F/W(110) at a coverage of 1.2 atoms/nm², recoil ejection of F from the surface, outermost F atom with 2 F-W bonds to the surface, 5.294 eV recoil along the outward surface normal, 0.85 nm² cell, 0 K, single trajectory by r2SCAN molecular dynamics (remark: the fragment may still share charge with the slab where its flight was stopped) => F restoring force (t = 7.59 fs) 2.80 eV/Å, F restoring force (t = 16.44 fs) 2.34 eV/Å, F restoring force (t = 25.37 fs) 1.70 eV/Å, F restoring force (t = 38.54 fs) 1.01 eV/Å, F restoring force (t = 54.14 fs) 0.33 eV/Å